Computed values

When orthorhombic indium aluminum antimonide In<sub>3</sub>Al<sub>7</sub>Sb<sub>10</sub> in C222, #21 is calculated with r²SCAN+rVV10, the shear modulus is 29 GPa and the Young's modulus is 73 GPa.